Task: estimate the DFT (r2SCAN) result for Mg2IrSn (space group No. 216).
Answer: total magnetic moment per atom 0.00 μ_B/atom

Q: What does DFT (r2SCAN) give for Pt3AuBi8 (space group No. 148)?
A: The total magnetic moment per atom is 0.00 μ_B/atom.

Task: estimate the r2SCAN+U result for Fe5O(PO4)3 (space group No. 11).
Answer: total magnetic moment per atom 0.00 μ_B/atom

Q: What does hybrid DFT (HSE06) give for TmSc(BO3)2 (space group No. 148) (remark: 4f moments left out)?
A: The total magnetic moment per atom is 0.00 μ_B/atom.

Task: estimate the r2SCAN+rVV10 result for MgCdSi2P4 (space group No. 82).
Answer: total magnetic moment per atom 0.00 μ_B/atom

Q: What does r2SCAN+rVV10 give for Cd2ZnTe2Se (space group No. 36)?
A: The total magnetic moment per atom is 0.00 μ_B/atom.

Task: estimate the DFT (r2SCAN) result for BaTi2As2O (space group No. 123).
Answer: total magnetic moment per atom 0.00 μ_B/atom

Q: What does DFT (r2SCAN) give for BaAgIn6 (space group No. 123)?
A: The total magnetic moment per atom is 0.00 μ_B/atom.

Task: estimate the hybrid DFT (HSE06) result for SrCaPb (space group No. 62).
Answer: total magnetic moment per atom 0.00 μ_B/atom

Q: What does DFT (r2SCAN) give for HfTiN2 (space group P63/mmc)?
A: The total magnetic moment per atom is 0.00 μ_B/atom.

Task: estimate the hybrid DFT (HSE06) result for K3Tl(TeO3)2 (space group P-3).
Answer: total magnetic moment per atom 0.00 μ_B/atom

Q: What does hybrid DFT (HSE06) give for baddeleyite-type NbON (space group P21/c)?
A: The total magnetic moment per atom is 0.00 μ_B/atom.

Q: What does r2SCAN+rVV10 give for SrMgIn2 (space group No. 63)?
A: The total magnetic moment per atom is 0.00 μ_B/atom.

Q: What does DFT (r2SCAN) give for HgGa2Se3 (space group P21/m)?
A: The total magnetic moment per atom is 0.00 μ_B/atom.

Task: estimate the r2SCAN+rVV10 result for Li3Pd4 (space group No. 139).
Answer: total magnetic moment per atom 0.00 μ_B/atom

Task: estimate the r2SCAN+rVV10 result for chalcopyrite ZnSnP2 (space group No. 122).
Answer: total magnetic moment per atom 0.00 μ_B/atom